{"formula": "Cd3Hg2Se2Te3", "sg": "Cm", "xc": "PBEsol", "remark": "doubtful: it relaxed to a cell whose proportions differ from the given one's by over 8%; without LO-TO splitting", "ω_max(Γ) [cm⁻¹]": 185}
{"formula": "GeMnPt", "sg": "P6_3/mmc", "xc": "SevenNet-l3i5 (machine-learned potential)", "remark": "without LO-TO splitting", "ω_max(Γ) [cm⁻¹]": 219}
{"formula": "Al6P2AsSb3", "sg": "P3m1", "xc": "PBEsol", "remark": "without LO-TO splitting", "ω_max(Γ) [cm⁻¹]": 429}
{"formula": "O5Pt2Y2", "sg": "P4_2/m", "xc": "r2SCAN", "remark": "without LO-TO splitting", "ω_max(Γ) [cm⁻¹]": 645}
{"formula": "ZrTiMoCo", "sg": "P4mm", "xc": "PET-OMat-S (machine-learned potential)", "remark": "without LO-TO splitting", "ω_max(Γ) [cm⁻¹]": 276}
{"formula": "Zr3TaSn2", "sg": "P-3m1", "xc": "PET-OMAD-S (machine-learned potential)", "remark": "without LO-TO splitting", "ω_max(Γ) [cm⁻¹]": 228}
{"formula": "Lu3Si5N9O", "sg": "Pbcm", "xc": "SevenNet-0 (machine-learned potential)", "remark": "without LO-TO splitting", "ω_max(Γ) [cm⁻¹]": 1147}
{"formula": "Hf2NbB4", "sg": "Immm", "xc": "PET-MAD-S 1.6 (machine-learned potential)", "remark": "without LO-TO splitting", "ω_max(Γ) [cm⁻¹]": 759}
{"formula": "Ni2V", "sg": "I4/mmm", "xc": "PET-OMat-S (machine-learned potential)", "remark": "without LO-TO splitting", "ω_max(Γ) [cm⁻¹]": 268}
{"formula": "C5GeSi4Sn2", "sg": "Pmm2", "xc": "PET-OMat-S (machine-learned potential)", "remark": "without LO-TO splitting", "ω_max(Γ) [cm⁻¹]": 763}
{"formula": "Re3Ta5", "sg": "P4/mmm", "xc": "PET-OMat-S (machine-learned potential)", "remark": "without LO-TO splitting", "ω_max(Γ) [cm⁻¹]": 205}
{"formula": "HgTa3", "sg": "Pm-3n", "xc": "vdW-DF-cx", "remark": "without LO-TO splitting", "ω_max(Γ) [cm⁻¹]": 209}
{"formula": "SiV2", "sg": "I4/mcm", "xc": "MACE-MPA-0 (machine-learned potential)", "remark": "without LO-TO splitting", "ω_max(Γ) [cm⁻¹]": 319}
{"formula": "Hg2ZnSeTe2", "sg": "P3m1", "xc": "MACE-MPA-0 (machine-learned potential)", "remark": "without LO-TO splitting", "ω_max(Γ) [cm⁻¹]": 161}
{"formula": "MgSe4Zn3", "sg": "P3m1", "xc": "PBEsol", "remark": "without LO-TO splitting", "ω_max(Γ) [cm⁻¹]": 317}
{"formula": "F6RbU", "sg": "R-3", "xc": "PBEsol", "remark": "without LO-TO splitting", "ω_max(Γ) [cm⁻¹]": 594}
{"formula": "delta-H2Ti", "case": "+2% [110] uniaxial strain, lateral dimensions fixed", "xc": "PET-MAD-S 1.6 (machine-learned potential)", "remark": "doubtful: the cells may differ in a second way, such as a distortion that only some of them made, so their differences needn't come from the stated change; without LO-TO splitting", "ω_max(Γ) [cm⁻¹]": 1317}
{"formula": "PbZn2O3", "sg": "Immm", "xc": "SevenNet-l3i5 (machine-learned potential)", "remark": "without LO-TO splitting", "ω_max(Γ) [cm⁻¹]": 486}
{"formula": "Sr3NiAs2O9", "sg": "P-3m1", "xc": "MACE-MPA-0 (machine-learned potential)", "remark": "without LO-TO splitting", "ω_max(Γ) [cm⁻¹]": 763}
{"formula": "I6K2Te", "sg": "I4/m", "xc": "PBEsol", "remark": "without LO-TO splitting", "ω_max(Γ) [cm⁻¹]": 162}
{"formula": "N2NiOPb3", "sg": "P4/mmm", "xc": "SevenNet-l3i5 (machine-learned potential)", "remark": "doubtful: it relaxed to a cell whose proportions differ from the given one's by over 8%; without LO-TO splitting", "ω_max(Γ) [cm⁻¹]": 615}
{"formula": "Au2CdS2Se2Si", "sg": "C2", "xc": "PBEsol", "remark": "without LO-TO splitting", "ω_max(Γ) [cm⁻¹]": 457}
{"formula": "AgFeIr2", "sg": "Fm-3m", "xc": "PBEsol", "remark": "without LO-TO splitting", "ω_max(Γ) [cm⁻¹]": 227}
{"formula": "F6Li2Si", "sg": "P321", "xc": "r2SCAN", "remark": "without LO-TO splitting", "ω_max(Γ) [cm⁻¹]": 803}